First-principles data

orthorhombic intermetallic Ca3Ag8Ga3 (Immm, no. 71) by r²SCAN → Drude plasma frequency 4.65 eV, rms Fermi velocity ⟨v_F²⟩^(1/2) 6.15 ×10⁵ m/s, resistivity–mean free path product (ρλ) 15.4 ×10⁻¹⁶ Ω m², plasma frequency along the direction where it is lowest 3.95 eV, maximum plasma frequency 5.21 eV, ρ_0λ along the best axis 12.3 ×10⁻¹⁶ Ω m²
monoclinic intermetallic Rh6PtSn (C2/m, no. 12) by r²SCAN → incompressibility 240 GPa
Pb2YSbO6 (Fm-3m) by r²SCAN → Sb 5s orbital occupancy per atom 0.6, centre of gravity of the occupied Sb 5s states with respect to the top of the valence band -7.31 eV, Sb 5p orbital occupancy per atom 1.0, centre of gravity of the occupied Sb 5p states with respect to the top of the valence band -4.18 eV, O 2p orbital occupancy per atom 5.0, centre of gravity of the occupied O 2p states with respect to the top of the valence band -1.82 eV
tetragonal erbium nickel silicide (ErNi10Si2) (P4/nmm, no. 129) by r²SCAN → absorptive part of the interband relative permittivity at 0.5 eV 88, absorptive part of the interband relative permittivity at 0.75 eV 65, absorptive part of the interband relative permittivity at 1 eV 46, absorptive part of the interband relative permittivity at 1.25 eV 34, absorptive part of the interband relative permittivity at 1.5 eV 28, absorptive part of the interband relative permittivity at 2 eV 23